Formula & Functional & Remark & Result \\
\hline
1L-In2Se3-tet/1L-GeS & r2SCAN+rVV10 with HSE06 band edges & - & conduction band step from GeS to In2Se3-tet -0.894 eV \\
1L-SnSe/1L-In2Se3-oct & r2SCAN+rVV10 with HSE06 band edges & unreliable, as it has next to no gap & conduction band step from In2Se3-oct to SnSe 1.545 eV \\